compound & space group & case & functional & remark & result \\
\hline
intermetallic Ba8Pt3Pd2 & C2/m, no. 12 & (110) facet, 22.9 Å slab & DFT-HSE06 & doubtful: the differences between the cells may be largely numerical noise or rounding & work function 2.22 eV \\
intermetallic Be17Ta2 & R-3m, no. 166 & V_Be^0 defect (12-fold site), 38 atoms per supercell & WC & - & density of states within about 0.4 eV of the Fermi level 0.193 states/eV per atom \\
intermetallic Ti2NbRu3 & - & thin film exposing the (110) face, t_film ≈ 9 Å, surface ∥ parent {110}_cubic, outermost Ru → Co & DFT-HSE06 & - & work function 4.30 eV \\
yttrium platinum gallium silicide (Y2Pt4Ga3Si) & C222, no. 21 & In_Ga defect (4-fold site), sublattice concentration 1/9 & DFT-r2SCAN & - & lattice constant a 5.868 Å; lattice constant b 5.870 Å; lattice constant c 10.58 Å; mean distance from the doped site to its 4 nearest neighbours 2.601 Å; change in volume per atom 1.379 % \\
intermetallic Mg3IrZn8 & P3m1, no. 156 & Zn_Mg^0 defect (next to 1 Ir, 3 Mg and 12 Zn), 36 atoms per supercell & DFT (LDA) & - & density of states within about 0.4 eV of the Fermi level 0.264 states/eV per atom \\
Zn3Hg3S4Se2 & Pmm2, no. 25 & Sb_S defect (site 1 of 4), sublattice concentration 1/8 & HISS & doubtful: this method may have relaxed the cell to another structure than the given one & theoretical widest gap near the Fermi level 0.394 eV; theoretical gap between filled and empty levels 0.135 eV \\
titanium molybdenum sulfide (TiMo2S6) & Cm, no. 8 & ultrathin sheet, 1-layer & MS-PBEl & - & theoretical band gap 0.29 eV \\
barium bismuth oxide (Ba6Bi3O2) & I4/mmm, no. 139 & V_O^0 defect, 33 atoms per supercell & DFT-HSE06 & - & density of states within about 0.4 eV of the Fermi level 0.395 states/eV per atom \\
Zr3SOSe3Te & Cm, no. 8 & - & rev-vdW-DF2 & - & theoretical band gap 0.00 eV \\
VPt7 & I4/mmm & - & DFT-PBEsol & - & magnetic moment 0.07 μB per atom \\
AgBSe2 & P-1, no. 2 & - & rVV10 & - & formation energy 0.03 eV per atom \\
platinum nickel germanide (Pt5NiGe3) & Cm, no. 8 & V_Ge^0 defect (next to 2 Ni and 7 Pt), 27-atom cell, μi = μi(pure element) & DFT-HSE06 & doubtful: it includes the strain energy of another functional's geometry & formation energy 3.12 eV \\
calcium aluminum germanide (Ca3Al2Ge4) & C2/m, no. 12 & - & DFT-r2SCAN & - & lattice constant a 12.22 Å; lattice constant b 4.066 Å; lattice constant c 8.609 Å; density 3.870 g/cm³; mean distance to the nearest neighbour 2.684 Å; β of the conventional cell 111.2 ° \\
AgBGeO4 & I-4, no. 82 & - & LAK & doubtful & hole mass (harmonic mean over directions) 3.385 m_e \\
intermetallic CoPd2Ni9 & P4/mmm, no. 123 & V_Ni^0 defect (site 2 of 4), 48 atoms per supercell & DFT-r2SCAN & - & density of states within about 0.4 eV of the Fermi level 1.096 states/eV per atom; spin polarisation near the Fermi level -73.65 %; largest spin moment on one atom 2.113 μB \\
lanthanum palladium gallium arsenide (La2Pd4GaAs3) & C222, no. 21 & Ag_Pd defect (site 3 of 3), sublattice concentration 1/12 & PET-OMAD-S (machine-learned potential) & - & substitution energy 1.27 eV \\
Sr2GeO4 & P2_1/c, no. 14 & Ga_Ge defect, sublattice concentration 1/4 & DFT-HSE06 & - & theoretical widest gap near the Fermi level 2.677 eV; theoretical gap between filled and empty levels 2.466 eV; net spin moment of the cell 1 μB; largest spin moment on one atom 0.633 μB \\
intermetallic Ru3Ni & P-6m2, no. 187 & (11-20) facet, 8.0 Å slab & EV93 & - & density of states within about 0.2 eV of the Fermi level 1.449 states/eV per atom \\
ZrNb3N4 & P-6m2 & (11-20) surface, 6.0 Å film & DFT-PBEsol & - & theoretical band gap 0.00 eV \\
Fe6Mn3Si2Ge & Immm, no. 71 & - & PET-OMat-S (machine-learned potential) & - & volume 11.1 Å³ per atom \\
intermetallic CaNiAl & Pbcm, no. 57 & (010) facet, 3.7 Å slab & vdW-DF2 & doubtful & work function 2.88 eV \\
Cu2InSe2S & Cc & neutral S-on-Se antisite (next to 2 Cu and 2 In), 36-atom cell, from the pure elements & DFT-PBEsol & - & formation energy -0.19 eV \\
lithium scandium rhodium antimonide (LiScRhSb) & F-43m, no. 216 & Rh_Li^0 defect, 64 atoms per supercell & N12-SX & doubtful & theoretical widest gap near the Fermi level 0.814 eV; theoretical gap between filled and empty levels 0.814 eV \\
RbCrVCl6 & P312 & (11-20) surface, 9.3 Å film & DFT-r2SCAN & - & largest spin moment on one atom 3.150 μB \\